Computed values

tetragonal B2CLuNi2 (I4/mmm)
functional: r²SCAN
density of states within about 0.2 eV of the Fermi level: 0.500 states/eV per atom